{"formula": "Ca3Hg3Sb4", "sg": "Cmc21", "xc": "DFT (r2SCAN)", "ΔHf [eV per atom]": -0.66}